First-principles data

formula	case	functional	remark	binding energy (positive if bound) relative to 2 free H atoms (charge 0 before and after) [eV]	binding energy (positive if bound) relative to 2 free H atoms (Fermi level at the CBM of amorphous InGaZnO4) [eV]
an O vacancy with added 2 H near the interface of amorphous SiO2 on amorphous InGaZnO4 (model 2)	1.7 Å into the amorphous SiO2 from interface 1	DFT (r2SCAN)	one site in one model; not checked against measurements	6.47	6.47